Calculated properties

SrCuO2 (space group Cmmm); LDA; density of states within about 0.4 eV of the Fermi energy 0.237 states/eV per atom